{"formula": "InGaZnO₄ (amorphous, low density, 4.75 g/cm³)", "case": "Zn atom (bonded to 4 O at 1.90 to 2.01 Å), quenched structure 8, no defects", "xc": "r²SCAN", "remark": "such values missed their lab check; a learned potential made the glass", "QCC C_Q for Zn-67 [MHz]": -12.8, "asymmetry parameter η of the electric field gradient tensor": 0.67}